Formula  Case  Theory  Remark  H(298 K) − ΣH(free reactants, 298 K) [kJ mol⁻¹]
reactant complex of the gas-phase abstraction Cu(dmap)2 + OH → Cu(CH3N(CH3)CHCH(CH3)O)(dmap) + H2O  singlet; dmap: 1-dimethylamino-2-propoxide  ωB97M-V//ωB97X-D3(BJ)  not checked against measurements  -65.8